Calculated properties

| Crystal | Space group | Case | Theory | Remark | Substitution energy [eV] |
|---|---|---|---|---|---|
| SnGe | Cm | point defect Bi_Ge (next to 2 Ge and 2 Sn), 1 in every 18 substituted | PBEsol+D3(BJ) | doubtful: it includes the strain energy of another functional's geometry | 0.62 |
| Ni2Cu3Al3 | P-62m | point defect Zn_Al, 1 in every 9 substituted | LDA | doubtful: it includes the strain energy of another functional's geometry | 0.74 |
| LaNi2In | Pmma | point defect Pb_In, 1 in every 8 substituted | r²SCAN | - | 0.20 |
| Ga4NP3 | R3m | point defect Sb_P (site 2 of 3), 1 in every 12 substituted | rMS-RPBEl | doubtful: it includes the strain energy of another functional's geometry | 1.58 |
| Sn3O4 | P21/c | Pt substituting for Sn (6-fold site), 1 in 12 | rVV10 | - | 3.54 |
| AlB2-type manganese diboride | P6/mmm | point defect Cu_Mn, 1 in every 8 substituted | GGA-PBEsol | - | 2.73 |
| TiTaCo2Al4 | Pmm2 | point defect Mo_Ta, 1 in every 4 substituted | GGA-PBEsol | - | -0.19 |
| CsK2ScP2O8 | P-3m1 | point defect Na_K, 1 in every 4 substituted | r²SCAN+D3(BJ)-ATM | - | 0.55 |